Calculated properties

crystal  system  method  IP_ad [eV]
gaseous SiH2Br  name: bromosilyl radical  r2SCAN-D4//ωB97X-D3(BJ)  7.95